Computed values

| compound | case | method | remark | adsorption energy, defined as E(adsorbate/surface) − E(surface) − E(free adsorbate) [eV] |
|---|---|---|---|---|
| RuO4/Cl/Si0.5Ge0.5(100)-(2×1) with 1 ML Cl, i.e. one Cl per surface dimer atom | coverage 0.82 per nm², intact | HSE06-D3//r2SCAN+rVV10 | not checked against measurements; one random arrangement of the alloy; at best metastable, as a reacted form is lower in r2SCAN+rVV10; a bond of the surface opens | -2.65 |